{"compound": "Ir1 Pd1 Rh6", "space_group": "C2/m", "method": "r2SCAN", "field gradient Vzz (Pd) [×10²¹ V/m²]": 0.65, "field gradient's asymmetry (Pd)": 0.56, "quadrupole coupling size (Pd) [MHz]": 10.5, "highest NQR line (Pd) [MHz]": 2.97}
{"compound": "ordered Rb₀.₅K₀.₅NO₃", "space_group": "C2/c", "method": "r2SCAN", "field gradient Vzz (Rb) [×10²¹ V/m²]": -1.64, "field gradient's asymmetry (Rb)": 0.30, "quadrupole coupling size (Rb) [MHz]": 5.30, "highest NQR line (Rb) [MHz]": 2.69, "field gradient Vzz (K) [×10²¹ V/m²]": -0.50, "field gradient's asymmetry (K)": 0.97}
{"compound": "Cu1 Rh3 Sr2 Zn4", "space_group": "P-4m2", "method": "r2SCAN", "field gradient Vzz (Sr) [×10²¹ V/m²]": -1.62, "field gradient's asymmetry (Sr)": 0.62, "quadrupole coupling size (Sr) [MHz]": 11.9, "highest NQR line (Sr) [MHz]": 1.92, "field gradient Vzz (Cu) [×10²¹ V/m²]": 4.91, "field gradient's asymmetry (Cu)": 0.00}
{"compound": "Ni1 Se1 Te1", "space_group": "Pmn2₁", "method": "r2SCAN", "field gradient Vzz (Ni) [×10²¹ V/m²]": 1.69, "field gradient's asymmetry (Ni)": 0.69, "quadrupole coupling size (Ni) [MHz]": 6.60, "highest NQR line (Ni) [MHz]": 3.55, "field gradient Vzz (Te) [×10²¹ V/m²]": 56.0, "field gradient's asymmetry (Te)": 0.23}
{"compound": "PtCu3Zn", "space_group": "C2/m", "method": "r2SCAN", "field gradient Vzz (Zn) [×10²¹ V/m²]": 3.26, "field gradient's asymmetry (Zn)": 0.40, "quadrupole coupling size (Zn) [MHz]": 9.61, "highest NQR line (Zn) [MHz]": 2.80}
{"compound": "Al1 Hf1 N1 Ti2", "space_group": "Cmcm", "method": "r2SCAN", "field gradient Vzz (Hf) [×10²¹ V/m²]": 29.8, "field gradient's asymmetry (Hf)": 0.06, "quadrupole coupling size (Hf) [MHz]": 2430, "highest NQR line (Hf) [MHz]": 521, "field gradient Vzz (Ti) [×10²¹ V/m²]": 4.07, "field gradient's asymmetry (Ti)": 0.19}
{"compound": "Al1 Cu4 Si3 Y2", "space_group": "P-4m2", "method": "r2SCAN", "field gradient Vzz (Y) [×10²¹ V/m²]": 4.25, "field gradient's asymmetry (Y)": 0.62, "field gradient Vzz (Al) [×10²¹ V/m²]": -2.46, "field gradient's asymmetry (Al)": 0.00, "quadrupole coupling size (Al) [MHz]": 8.72, "highest NQR line (Al) [MHz]": 2.61}
{"compound": "In4 Ir2 Mg1", "space_group": "R-3m", "method": "r2SCAN", "field gradient Vzz (Mg) [×10²¹ V/m²]": -4.43, "field gradient's asymmetry (Mg)": 0.00, "quadrupole coupling size (Mg) [MHz]": 21.3, "highest NQR line (Mg) [MHz]": 6.39}
{"compound": "Ag7SnSe6", "space_group": "R3", "method": "r2SCAN", "field gradient Vzz (Sn) [×10²¹ V/m²]": -0.66, "field gradient's asymmetry (Sn)": 0.00}
{"compound": "C12H8MnN2Se3Sn", "space_group": "P-1", "method": "r2SCAN+rVV10", "field gradient Vzz (Mn) [×10²¹ V/m²]": 3.93, "field gradient's asymmetry (Mn)": 0.27, "quadrupole coupling size (Mn) [MHz]": 31.4, "highest NQR line (Mn) [MHz]": 9.28, "field gradient Vzz (Sn) [×10²¹ V/m²]": 7.82, "field gradient's asymmetry (Sn)": 0.95}
{"compound": "ilmenite-type manganese metastannate", "space_group": "R-3", "method": "r2SCAN+U", "field gradient Vzz (O) [×10²¹ V/m²]": -5.91, "field gradient's asymmetry (O)": 0.61, "quadrupole coupling size (O) [MHz]": 3.66, "highest NQR line (O) [MHz]": 1.03}
{"compound": "CsCuC2", "space_group": "P42/mmc", "method": "r2SCAN", "field gradient Vzz (Cs) [×10²¹ V/m²]": -6.53, "field gradient's asymmetry (Cs)": 0.00, "quadrupole coupling size (Cs) [MHz]": 0.542, "highest NQR line (Cs) [MHz]": 0.116, "field gradient Vzz (Cu) [×10²¹ V/m²]": -18.8, "field gradient's asymmetry (Cu)": 0.01}
{"compound": "Cs3Ge2I7", "space_group": "I4/mmm", "method": "r2SCAN+rVV10", "field gradient Vzz (Ge) [×10²¹ V/m²]": 0.22, "field gradient's asymmetry (Ge)": 0.00, "quadrupole coupling size (Ge) [MHz]": 1.06, "highest NQR line (Ge) [MHz]": 0.177}
{"compound": "AuSc6Se3S2", "space_group": "C2/m", "method": "r2SCAN", "field gradient Vzz (S) [×10²¹ V/m²]": 0.39, "field gradient's asymmetry (S)": 0.39, "quadrupole coupling size (S) [MHz]": 0.655, "highest NQR line (S) [MHz]": 0.335}
{"compound": "Co1 Mg1 Rh2", "space_group": "P4/mmm", "method": "r2SCAN", "field gradient Vzz (Mg) [×10²¹ V/m²]": -0.06, "field gradient's asymmetry (Mg)": 0.00, "quadrupole coupling size (Mg) [MHz]": 0.272, "highest NQR line (Mg) [MHz]": 0.082, "field gradient Vzz (Co) [×10²¹ V/m²]": -2.53, "field gradient's asymmetry (Co)": 0.00}
{"compound": "Al2 Nb2 Zr1", "space_group": "P4/mbm", "method": "r2SCAN", "field gradient Vzz (Zr) [×10²¹ V/m²]": 3.35, "field gradient's asymmetry (Zr)": 0.00, "quadrupole coupling size (Zr) [MHz]": 14.3, "highest NQR line (Zr) [MHz]": 4.28, "field gradient Vzz (Nb) [×10²¹ V/m²]": -7.41, "field gradient's asymmetry (Nb)": 0.37}